Crystal; System; Functional; Remark; Result
amorphous InGaZnO4 of low density (5.24 g/cm³); "O atom (bonded to 1 In, 1 Ga and 1 Zn; 3.71 Å from the defect) at an O vacancy holding one H (charge +1; as H on metal; the missing O was bonded to 1 In, 1 Ga and 1 Zn; nearest metals In at 2.1 Å, Zn at 2.4 Å, Ga at 3.3 Å, In at 3.5 Å and Zn at 3.7 Å)"; HSE06 on r²SCAN geometries; "such values missed their lab check; a learned potential made the glass; includes a lasting rearrangement of the glass"; ¹⁷O quadrupolar coupling constant C_Q 5.92 MHz
OH-terminated amorphous SiO2 (4.1 OH nm⁻²); (tert-butyl)phosphine adsorbed, 1.45 nm² periodic slab model; transition-state theory on HSE06-D3(BJ)//r²SCAN+rVV10; "not checked against measurements; one patch of a glass that a learned potential made; the slab has a lower form"; "Arrhenius activation energy of molecular desorption at 250 °C 0.86 eV; log10(k_des/s⁻¹) for molecular desorption at 150 °C 6.4; log10(k_des/s⁻¹) for molecular desorption at 250 °C 8.4; log10(k_des/s⁻¹) for molecular desorption at 350 °C 9.7; log10(k_des/s⁻¹) for molecular desorption at 450 °C 10.6"